First-principles data

PBEsol run on KLiBe2As2 (P-3m1) finished: atomic volume = 18.1 Å3/atom